| compound | space group | functional | remark | ΔE_mix vs. P4/mmm MgScNO and P4/mmm MgScNS [meV per atom] |
|---|---|---|---|---|
| Mg2Sc2N2SO | I4/mmm, tetragonal | PBEsol+D3(BJ)-ATM | doubtful: the cell and its end members may not have kept one structure | 47.70 |